Computed values

According to rMS-RPBEl, a (11-20)-oriented surface of Hg₃S₂Se [P3m1] (8.4 Å thick layer) (remark: doubtful: the cells may differ in a second way, such as a distortion that only some of them made, so their differences needn't come from the stated change) has a calculated band-gap energy of 0.84 eV.